CoSi2 in Fm-3m, dissolved Fe, rich limits set by the pure elements or spontaneous vacancies, ignoring other compounds / RPBE on r2SCAN geometries (remark: the same calculation in r2SCAN missed its lab check; this route is in doubt) / equilibrium activation energy of diffusion by Co vacancies, from its most stable site (Co-rich): 5.31 eV / equilibrium activation energy of diffusion by Co vacancies, from its most stable site (Si-rich): 2.83 eV